Calculated properties

[MACE-MPA-0 (machine-learned potential)] 15R-ZnS (R3m, rhombohedral), started as R3m (form 2): energy relative to the R3m (form 1) structure = 0.41 meV/atom